{"formula": "amorphous phase of InGaZnO4 (3 K/ps quench)", "case": "Ga atom (bonded to 5 O; 3.41 Å from the defect) at interstitial H (charge -1; as H on metal; nearest metals Zn at 1.6 Å, Zn at 1.8 Å, Ga at 2.8 Å, Ga at 3.0 Å and In at 3.1 Å)", "xc": "HSE06 on r2SCAN geometries", "remark": "such values missed their lab check; a learned potential made the glass; usually not the lowest form at this charge", "⁷¹Ga quadrupolar coupling constant C_Q [MHz]": 11.3}